Calculated properties

- InAs, iron substituting for indium, defect conc. 1E20/cm³, zero charge, 5 unpaired e⁻: PBEsol (partly with r²SCAN force constants) + T-matrix and Boltzmann transport (remark: the same calculation in r2SCAN missed its lab check; leaves out scattering by the defect's spin or reorientation; the host's gap nearly or wholly closes in this functional) phonon thermal conductivity at room temperature with the defect's mass mismatch but unchanged force constants 18.1 W/(m·K), κL (300 K, defect IFC perturbation only) 16.7 W/(m·K)
- amorphous InGaZnO_x (In/Ga/Zn molar ratio 2/1/2), O atom (bonded to 1 In and 2 Zn; to 1 In, 1 Ga and 2 Zn without the defect; 2.02 Å from the defect) at an O vacancy (charge +2; the missing O was bonded to 3 In and 1 Zn; nearest metals In at 2.1 Å, Zn at 2.1 Å, In at 2.3 Å, In at 2.7 Å and In at 3.3 Å): LAK on r²SCAN geometries (remark: such values missed their lab check; a learned potential made the glass) ¹⁷O quadrupole coupling C_Q (eQV_zz/h) 5.37 MHz
- the gas-phase reaction As(SiMe3)3 → As(SiMe3)2 + SiMe3: CCSD(T)//PBE0-D3(BJ) bond dissociation enthalpy at 298 K 308.6 kJ/mol
- 4H-SiC, hydrogen–scandium defect pair (H_i–Sc_Si), 4H polytype, charge 0, Cs symmetry, local vibrational mode: the 4th highest of 4, mostly of atoms other than the defect's H, in a phonon gap: r²SCAN mode KE fraction on one C (1.08 Å from defect H) 0.64, mode KE fraction on one nearby Sc 0.08, mode kinetic energy fraction on the defect H 0.05
- a-InGaZnO4 (low density, 5.53 g/cc), Zn atom (bonded to 4 O; 3.49 Å from the defect) at an O vacancy holding one H (charge +1; as H on metal; the missing O was bonded to 3 In and 1 Ga; nearest metals Ga at 1.9 Å, In at 2.3 Å, In at 2.4 Å, In at 2.5 Å and In at 3.0 Å): HSE06 on r²SCAN geometries (remark: such values missed their lab check; a learned potential made the glass) ⁶⁷Zn NMR quadrupolar coupling parameter C_Q -25.7 MHz
- hydroxylated α-Al2O3(0001), with 15.3 bridging OH per nm², surface O atom (bonded to H and 2 Al, and to Mo of the adsorbate; level with the adsorbate-free surface's top heavy atom) beside the adsorbed product of the step O-H* + O-MoF5* → (O)2MoF4* + HF (earlier: MoF6 binds at O-H and loses F as HF), coverage 0.73 per nm²: HSE06 ΔSCF on r²SCAN+rVV10 geometries (remark: its lab check passed, but had no case like this; the product may have lower forms) O 1s binding energy (referenced to the vacuum level of the adsorbate-free surface, calibrated to one measured line) 536.34 eV, O 1s chemical shift referenced to the substrate's own O 1s line 2.18 eV
- the aqueous equilibrium [Cu(H2O)4]⁺ + C2O4²⁻ ⇌ [Cu(C2O4)(H2O)]⁻ + 3 H2O, ligand, in any protonation state: oxalate: ωB97M-V/SMD//B3LYP-D4 with 12 explicit outer waters (remark: this method missed its lab check; the method's mean absolute error on like measurements is 1.8 log units) decadic logarithm of the complexation constant at 25 °C 2.7, ΔrG° at 25 °C -15.6 kJ/mol
- amorphous phosphosilicate with a 1:8 phosphorus-to-silicon atom ratio (represented by Si32P4O74), reaction P-O + H2 → P-H + H-O of one molecule with one P-O bond, one representative 1.57 Å P–O bond in a 153° P–O–Si linkage, with 4 O ligands on the attacked P and 1 P and 1 Si on the leaving O: r²SCAN on r²SCAN+rVV10 geometries (remark: the same calculation in r2SCAN+rVV10 missed its lab check on reaction energies; the glass is a bond-switching model) reaction energy relative to the gas-phase molecule and the pristine glass (negative = exothermic) 0.47 eV
- amidinate ligand loss (Al(Me-amd)Cl* → AlCl* + Me-amd*) on the Al/Sc termination of Al3Sc(111), Me-amd: N,N'-dimethylacetamidinate: rev-vdW-DF2 breaking Al-N bond distance at the TS 2.57 Å, modulus of the imaginary harmonic frequency of the transition structure on a rigid slab 128 cm⁻¹, net Bader charge of the adsorbate at the transition state -1.13 e, ZPE(TS) − ZPE(reactant state) 0.01 eV
- the aqueous cleavage of the Si-O bond of Si(CH3)2F-OSiH3 (a cluster model of a low-k organosilicate) by HF with H3O⁺, 3 further explicit waters, etchant at 1 mol/L, its parts already together, direct path with no adduct: LC-ωPBE-D3(BJ)/SMD//B3LYP-D4 (remark: this method missed its lab check) reactant-complex free energy at 25 °C, referenced to the free reactants 31.6 kJ/mol, transition-state free energy at 25 °C for silicon–fluorine bond formation, silicon–oxygen bond cleavage and 3 hydrogen transfers, referenced to infinitely separated reactants 93.1 kJ/mol, Gibbs free energy of the product complex relative to the separated reactants at 25 °C 27.1 kJ/mol
- adsorbed BCl2 on Cu(111): rev-vdW-DF2 shortest B-Cu distance (adsorbate B, surface Cu) 2.11 Å, Cl-B bond length of the adsorbed species 1.81 Å
- the reaction SiHCl3* → SiCl3* + H* on Si-terminated PtSi(011) (axes b < a < c): r²SCAN+rVV10//rev-vdW-DF2 (remark: not checked against measurements) energy change of the surface reaction, each species adsorbed on its own -1.62 eV
- aqueous cleavage of the Si-N bond of SiF2-NH in the ring SiF2NH(SiH2NH)2 (a cluster model of silicon nitride) by HF with H3O⁺, 3 additional explicit water molecules, 1 M preassociated etchant, associative pathway: ωB97M-V/C-PCM//B3LYP-D4 (remark: this method missed its lab check) reactant-complex free energy at 25 °C, referenced to the free reactants 28.1 kJ/mol, Gibbs free energy at 25 °C of adduct intermediate Int1 referenced to the infinitely separated reactants 8.2 kJ/mol, ΔG(TS2, 2 H transfers) vs. separated reactants at 25 °C 21.2 kJ/mol, relative Gibbs energy of the adduct INT2 (25 °C, separated reactants as zero) -13.6 kJ/mol, free energy of the third transition state (Si-N bond breaking) with respect to the isolated reactants at 25 °C -9.8 kJ/mol, Gibbs free energy of the product complex relative to the separated reactants at 25 °C -96.7 kJ/mol
- gaseous GaMe2(CH2SiMe3), name: dimethyl(trimethylsilylmethyl)gallium: PBE0-D3(BJ)//ωB97X-D3(BJ) (remark: not checked against measurements) IE_ad 7.96 eV
- shorted capacitor of (0001)-oriented wurtzite-type AlN with (001)-oriented, SrO-terminated SrNbO3 electrodes, cubic-phase perovskite SrNbO3 strained onto a film of 8 cation planes, atomically abrupt contacts, single-domain state: spin-polarized r²SCAN+rVV10 on geometries relaxed without spin (remark: the same calculation in r2SCAN+rVV10 missed its lab check; the electrode is strained by up to 5.7%; an electrode reconstructed; sensitive to spin; includes any change in the interface's bonding) change in electron Schottky barrier height on polarization reversal (P away from minus toward the electrode) 3.37 eV
- hydroxylated (001)-oriented monoclinic HfO2 surface with 7.6 × 10¹⁴ bridging OH/cm², band of the O-H stretch of hydrogen-bonded OH bonded to two Hf (the higher in wavenumber of 2 such; one mode per cell) at the reacting site after the step O-H* + HfCl4 → O-HfCl3* + HCl, 1.1 nm² supercell: rev-vdW-DF2 (remark: such values missed their lab check in r2SCAN+rVV10; the product may have lower forms) vibrational frequency in the harmonic approximation 3363 cm⁻¹